DFT results

compound & system & theory & remark & back-bond strength as mean ICOHP before modification, O–La bonds that stay intact at surface O bonding to 1 added H [eV] & bond-averaged ICOHP for intact back bonds from surface O with 1 added H to neighboring La, after modification [eV] \\
\hline
HCl-adsorbed hydroxylated hexagonal La$_{2}$O$_{3}$(0001) (5.0 HCl nm⁻², rearranged OH termination) & cell area 1.20 nm² & r²SCAN+rVV10 & a rebuilt layer, which a real surface needn't reach; from a provisional projection & -3.16 & -2.11 \\